RPBE//rev-vdW-DF2 run on reaction Mo((CH3)3CN)Cl* → MoCl* + (CH3)3CN* on Mo(110) (remark: this method puts whole depositions too far uphill) finished: reaction energy E_rxn, non-interacting separate adsorbates = -0.28 eV
RPBE//r2SCAN+rVV10 run on α-cristobalite SiO2(101) precovered with 4.9 F/nm², with a further 0.6 HF/nm² adsorbed, reaction HF(g) → HF(surface, split or whole), 1.63 nm² slab cell (remark: not checked against measurements; a rebuilt layer, which a real surface needn't reach) finished: mean ΔE_rxn from zero up to this coverage = -0.26 eV
RPBE ΔSCF on r2SCAN+rVV10 geometries run on clean (111) surface of iridium, Cl atom (bonded to Ti) of intact adsorbed TiCl4, adsorbed at a surface density of 0.98 × 10¹⁴ per cm² (remark: its lab check passed, but had no case like this) finished: Cl 2p3/2 core-level binding energy relative to E_F (calibrated against one experimental peak) = 197.82 eV
LAK on r2SCAN geometries run on amorphous indium-zinc oxide (1:2 In:Zn), Zn atom (neighbours O at 1.96, 2.00, 2.00 and 2.02 Å; H at 1.76 Å; nearest metal Zn at 2.88 Å; 1.76 Å from the defect) at an O vacancy holding two H (charge +1; as two H on metals; the missing O was bonded to 2 In and 2 Zn; nearest metals Zn at 1.9 Å, In at 2.1 Å, In at 2.3 Å, Zn at 3.0 Å and Zn at 3.4 Å) (remark: a learned potential made the glass; this form is never the stable one in HSE06) finished: s-orbital spin population in the atom's PAW sphere = -0.008 electrons, on-site p spin magnetisation within the PAW radius = -0.004 electrons, net spin of d character in the atom's projector augmented-wave sphere = 0.081 electrons
rev-vdW-DF2 run on elementary step Si2H6* → SiH3SiH2* + H* on the Si termination of C54-TiSi2(111) at 8.8 nm⁻² Si precoverage, slab cell with a surface area of 1.36 nm² (remark: this method missed its lab check on clean surfaces' barriers; it binds differently on the clean surface) finished: transition-state energy relative to that on the clean surface, both referenced to the gas phase = 0.98 eV
DFT (r2SCAN) run on amorphous In-Ga-Zn oxide (In:Ga:Zn = 2:2:1), Ga atom (bonded to 5 O; 2.65 Å from the defect) at interstitial H (charge +1; as a hydroxyl; nearest metals Ga at 2.2 Å, Ga at 2.5 Å, Ga at 2.7 Å, In at 2.8 Å and Ga at 3.3 Å) (remark: such values missed their lab check; a learned potential made the glass) finished: quadrupole interaction constant C_Q of the ⁷¹Ga nucleus = -8.6 MHz, EFG asymmetry parameter η = 0.48
ωB97X-D3(BJ) run on reactant complex of the gas-phase reaction Si(CH3)3(N(CH3)2) + cyclo[OSiH2OSiH2OSiH2] → Si(CH3)3(OSiH2OSiH2OSiH2N(CH3)2), singlet; second reactant: a molecular model of a siloxane ring of three Si; surface modeled: silica finished: length of the Si–N bond that is cleaved in the reaction = 1.79 angstrom, Mayer bond order (MBO) of the Si–N bond cleaved during the reaction = 0.88, length of the Si–O bond that is cleaved in the reaction = 1.66 angstrom, Mayer bond order (MBO) of the Si–O bond cleaved during the reaction = 1.00, r_Si–O (bond formed during the reaction) = 3.16 angstrom, Mayer bond index of the Si-O bond that the reaction creates = 0.00
PBE0-D3(BJ)/SMD//B3LYP-D4 run on Ge-H bond scission by HF in Ge(GeH3)3-H (a Ge model cluster) in water, direct reaction in 1 M etchant without forming an adduct, 3 extra explicit solvent waters (remark: this method missed its lab check) finished: G_rel of the reactant complex (RC) at 25 °C, with the infinitely separated reactants set to zero = 23.2 kJ/mol, ΔG‡ vs. separated reactants (Ge–F formation, Ge–H cleavage, H transfer, 25 °C) = 144.3 kJ/mol, G(product complex) − G(separated reactants) at 25 °C = 32.1 kJ/mol
PBEsol on HSE06 geometries run on 4H-SiC (P63mc), iron at the silicon position, 4H polytype, charge -1, spin 5/2, on the hexagonal site of Si, about C3v symmetry, nucleus: Si with 4 C at 1.85 to 1.89 Å, 3.09 Å from the atom with the most spin, mean of 3 alike finished: Voronoi spin population of the atom = 0.030 electrons
HSE06 on r2SCAN+rVV10 geometries run on Pca2₁ ZrO2 with La on 3.12% and Ta on 3.12% of the cation sites, zero pressure, single Zr30LaTaO64 SQS realization, uniform (no nucleation or domain walls) switching via Pbcm with through-plane O displacement past the cations finished: calculated band-gap energy (at the transition state) = 5.22 eV
r2SCAN + spin-orbit coupling + a Boltzmann size-effect model run on D022 TaNi3 (I4/mmm), averaged over orientations, single crystal with fully diffuse surfaces (remark: not checked against measurements; its bulk resistivity comes from a calculation that missed its lab check) finished: ρ(295 K) of a square wire, w = h = 5 nm = 37.0 μΩ-cm, ρ(295 K) of a square wire, w = h = 10 nm = 23.3 μΩ-cm, ρ(295 K) of a square wire, w = h = 20 nm = 16.3 μΩ-cm, ρ(295 K) of a square wire, w = h = 50 nm = 12.2 μΩ-cm
rev-vdW-DF2 run on atomic H on the Ni-terminated δ-Ni2Si(100) surface, axes b < a < c, 1.9 H atoms/nm², most stable site finished: height of the hydrogen atom over the uppermost atoms of the pristine surface = 0.83 angstrom, shortest d(H–Ni) = 1.65 angstrom, H Bader charge = -0.21 e
DFT (PBEsol) run on polar orthorhombic Hf0.5Zr0.5O2 with Ce substituting for 6.25% of the cations, (111) thin film, in-plane biaxial strain +1%, one Hf15Zr15Ce2O64 quasirandom supercell, homogeneous ferroelectric switching along the polar/spacer layer-exchange path (remark: not checked against measurements) finished: energy of the switched state referenced to the as-built state, dopants staying on the same sites = 0.0 meV per formula unit, c-axis spontaneous polarization, half the polarization change on switching = 49.5 μC/cm2
HSE06-D3(BJ)//r2SCAN+rVV10 run on δ-ZnCl2(100) surface, reaction Zn* + N2H4(g) → Zn(N2H4)* at a top Zn atom (originally bonded to 4 Cl), 1.82 nm² slab cell (remark: not checked against measurements) finished: reaction energy of the ligand's uptake = -0.82 eV
DFT (r2SCAN) run on hexagonal BN, hydrogen-carbon pair (H_i–C_B), at the measured lattice, charge 0, C3v symmetry, local vibrational mode: the only one, mainly a stretch of C-H finished: ω_harm = 3104 1/cm, wavenumber ν̃ in the harmonic approximation for ²H on the defect's H site = 2279 1/cm, harmonic vibrational wavenumber after ¹²C → ¹³C isotopic substitution of the defect's C = 3096 1/cm
r2SCAN-D4//ωB97X-D3(BJ) run on dissociative electron capture by gaseous CHFCl to give CFCl + H⁻ (remark: not checked against measurements) finished: thermochemical reaction threshold ΔE(0 K) = 2.72 eV
PBEsol at r2SCAN's lattice run on Si2N2O (Cmc21), N on O's site next to a vacancy of O, charge +1, Cs symmetry, local vibrational mode: the 2nd highest of 2, in a phonon gap (remark: its lab check passed, but had no case like this; the structure may be metastable in r2SCAN; may lie within the host's longitudinal optical band) finished: ω_harm = 789 1/cm
r2SCAN+rVV10 run on Pt(110) surface carrying 6.9 adsorbed chlorine atoms per nm², with no termination before adsorption, reaction HCl(g) → Cl(surface) + 1/2 H2(g), 0.87 nm² slab cell (remark: this method missed its lab check; its electronic state is in doubt; r2SCAN+rVV10's magnetism here may be an artefact) finished: mean ΔE_rxn from zero up to this coverage = -0.97 eV
ωB97M-V//ωB97X-D3(BJ) run on dissociation of gaseous GaCl(OH)2⁻ into GaCl(OH) and OH⁻ (remark: not checked against measurements) finished: dissociation energy at 0 K = 3.60 eV
r2SCAN+rVV10//rev-vdW-DF2 run on atomic I adsorbed on Si-terminated tetragonal MoSi2(112) precovered with 16.9 Si per nm², 1.24 nm² cell (remark: the same calculation in rev-vdW-DF2 missed its lab check on clean surfaces; the surface itself rearranges; the layer rearranges into a lower form than its reference; the layer has a lower arrangement that the search missed) finished: E_ad (negative = bound) = -2.90 eV, change in adsorption energy relative to the clean surface (positive = weaker binding) = -0.10 eV
ωB97M-V/SMD//B3LYP-D4 run on transition state 3 of the SiF3-OSiH3 + NH2O⁻ reaction in water (Si–O scission pathway, cluster model of SiO2), 3 further explicit waters, etchant at 1 mol/L, associative path; at this point: Si-N breaks finished: Si-O Wiberg bond order (bond to the leaving group) = 0.65, intrinsic atomic orbital (IAO) charge on the Si center = 1.97 e, leaving-oxygen IAO charge = -1.03 e
HSE06 (partly with r2SCAN force constants) + T-matrix and Boltzmann transport run on alpha-Al2O3, interstitial fluorine, -1 charge state, 1 × 10²⁰ defects per cm³, excluding scattering by free carriers, isotropic average (remark: the same calculation in r2SCAN missed its lab check on dopants that give free carriers; the defect's scattering is probably a little low) finished: suppression of the phonon thermal conductivity at room temperature = 16 %, increase in inverse thermal conductivity at room temperature = 5.1 m K/kW
rev-vdW-DF2//r2SCAN+rVV10 run on fluorinated wurtzite ZnO (10-10) surface with an F coverage of 11.9 nm⁻², ligand transfer F* + SiCl2(CH3)2 → Cl* + SiFCl(CH3)2, which hands Cl to a top Zn atom (originally bonded to 4 F and 1 O), 1.34 nm² slab cell (remark: not checked against measurements; the surface is metastable, as it has a lower form) finished: adsorption energy before reaction (negative if bound) = -0.48 eV, reaction energy ΔE = E(separated products) − E(separated reactants) = -0.95 eV, reaction energy before product desorption, relative to the separated reactants = -1.31 eV, desorption energy of the product molecule = 0.36 eV
r2SCAN on HSE06 geometries run on diamond cubic Si (Fd-3m), Re on Si's site, charge 0, spin 1/2, about D2d symmetry, nucleus: Si with 4 Si at 2.35 to 2.37 Å, 3.86 Å from the atom with the most spin, mean of 4 alike (remark: a mean over unlike nuclei or directions) finished: Voronoi spin population of the atom = 0.009 electrons
HSE06 on r2SCAN geometries run on amorphous gallium-zinc oxide (1:1 Ga:Zn), Zn atom (bonded to 4 O; 3.55 Å from the defect) at an O vacancy holding one H (charge -1; as H on metal; the missing O was bonded to 3 Ga; nearest metals Ga at 1.8 Å, Ga at 1.9 Å, Ga at 2.3 Å, Zn at 3.1 Å and Zn at 3.2 Å) (remark: such values missed their lab check; a learned potential made the glass; metals trap two of the electrons, and in HSE06 such forms are almost never as stable as charge +1) finished: ⁶⁷Zn quadrupole coupling constant (C_Q) = 17.6 MHz
hybrid DFT (HSE06) run on amorphous indium zinc oxide (1:3 In:Zn) with one O replaced by N, O site originally coordinated by Zn (2.02 Å) and three In (2.11, 2.11 and 2.45 Å) (remark: a learned potential made the glass; not checked against measurements, and a related check on crystals missed; a single hole may be bound too weakly; one site in one model) finished: effective Hubbard correlation energy U of the defect = 0.22 eV
ωB97M-V/C-PCM//B3LYP-D4 run on aqueous cleavage of the Si-C bond of Si(OH)3-CH2SiH3 (a cluster model of SiC or SiCO) by water (helped by NH3), plus 3 explicit H2O, etchant conc. 1 M, proceeding associatively (remark: this method missed its lab check) finished: G_rel of the reactant complex (RC) at 25 °C, with the infinitely separated reactants set to zero = 22.7 kJ/mol, free energy of TS1 (Si–O formation with H transfer) relative to the isolated reactants at 25 °C = 70.2 kJ/mol, free energy of the adduct intermediate relative to the isolated reactants at 25 °C = 63.2 kJ/mol, G_rel(TS2) at 25 °C (Si–C bond rupture and H transfer, separated reactants = 0) = 135.5 kJ/mol, G(product complex) − G(separated reactants) at 25 °C = -70.9 kJ/mol
r2SCAN+rVV10//rev-vdW-DF2 run on the reaction Hf(N(CH3)2)2(NH)* → Hf(HN(CH3)2)(N(CH3)2)N* on Hf/N-terminated HfN(100) (remark: this method puts whole depositions too far uphill; the program warned about an electronic state) finished: reaction energy E_rxn, non-interacting separate adsorbates = 1.36 eV
CCSD(T)//ωB97X-D3(BJ) run on the gas-phase ion-pair formation e⁻ + CHF2Br → CF2Br⁺ + H⁻ + e⁻ (remark: not checked against measurements) finished: thermochemical reaction threshold ΔE(0 K) = 11.93 eV
r2SCAN+rVV10 run on dimerized Ge(100)-(2×1) with one terminal Ge-H bond per dimer atom, etch step (*Ge)2GeF2 + HF(g) + H2O(g) → (*Ge)GeF3 + *GeH + H2O(g) (HF breaking the Ge-Ge back bond, with H2O as the proton's relay; once the site has reacted with 1 HF), A_cell = 1.28 nm² (remark: its k-points omit Γ, so the gap may be too wide) finished: lowest unoccupied eigenvalue of the reacted slab, referenced to the vacuum level, with no gas-phase products present = -3.99 eV
a mean-field microkinetic model on RPBE//rev-vdW-DF2 (worse than guessing on published processes) run on thermal ALD of RhAl on Al/Rh-terminated RhAl(110) from [RhCl(CO)2]2, then Al(CH3)3, doses: 10 Pa for 2 s then 100 Pa for 10 s, with 5 s purges (remark: this model missed its lab check; growth from the precursor alone may be false; the model has no sink for the precursor's carbon, so any that stays limits growth; saturation is unsure, as dense layers rebuild the surface; self-limited growth, off the film's composition, with solid C favoured) finished: net Al growth per cycle at 100 °C = 0.00 atoms/nm², net Rh growth per cycle at 100 °C = 2.8 atoms/nm², net Al growth per cycle at 200 °C = 0.00 atoms/nm², net Rh growth per cycle at 200 °C = 12 atoms/nm²
a collision-limit estimate on PBE0-D3(BJ) run on gas-phase reaction ZrCl3(SH) → ZrCl3 + SH (remark: not checked against measurements) finished: upper limit of log10 k∞ (k∞ in s⁻¹) at 200 °C = -22.6, upper limit of log10 k∞ (k∞ in s⁻¹) at 300 °C = -15.7, upper limit of log10 k∞ (k∞ in s⁻¹) at 400 °C = -10.9